At the DFT-r2SCAN level, NaEuCoH6 [F-43m] shows a shortest Co–H bond length of 1.55 Å, a shortest Eu–H bond length of 2.52 Å and a shortest Na–H bond length of 2.52 Å. At the DFT-r2SCAN level, BaLaPt8B2 [P6/mmm] shows an unscreened Drude plasma energy of 3.61 eV, an unscreened plasma energy (minimum over polarisation directions) of 2.62 eV, a position of the lowest plasmon resonance of 20.36 eV, a solar absorptance of an opaque sample of 43 %, a T_vis of a 10 nm film of 23 % and a hyperbolic bandwidth of 0.00 eV. At the DFT-r2SCAN level, La2ZnIn [P4/mmm] shows a 5d-projected local density of states at the Fermi level per eV per lanthanum atom of 1.05, a 4f-projected local density of states at the Fermi level per eV per lanthanum atom of 0.11, a 3d-projected local density of states at the Fermi level per eV per zinc atom of 0.014, a 5s-projected local density of states at the Fermi level per eV per indium atom of 0.038 and a 5p-projected local density of states at the Fermi level per eV per indium atom of 0.58. According to r²SCAN+rVV10 shifted to the HSE06 gap, C4H4ON2S [P-1] has a direct absorption edge (α = 1 μm⁻¹) of 4.13 eV, a computed absorption threshold measured from the band-gap energy of 0.14 eV, a direct absorption edge (α = 10 μm⁻¹) of 4.25 eV, a direct absorption coefficient at 589 nm of 0.00 per μm and a maximum theoretical PV efficiency for a 0.5-micrometer-thick absorber (direct absorption only) of 0.0 %.